First-principles data

- Mg2AuAg (space group P4/mmm): r2SCAN-L density of states within about 0.4 eV of the Fermi energy 0.285 states/eV per atom